Simulation summary

compound	case	theory	remark	principal ⁸⁷Sr hyperfine value (smallest in size) [MHz]	principal ⁸⁷Sr hyperfine value (middle in size) [MHz]	principal ⁸⁷Sr hyperfine value (largest in size) [MHz]
antiferrodistortive SrTiO3	chromium substituting for titanium (Cr_Ti), charge +1, spin 1/2, about C1 symmetry, nucleus: Sr with 12 O at 2.65 to 2.95 Å, 3.31 Å from the atom with the most spin	DFT-HSE06	some of the distortion may be the host's own; the isotropic part lacks core polarization	-0.17	-0.20	-0.58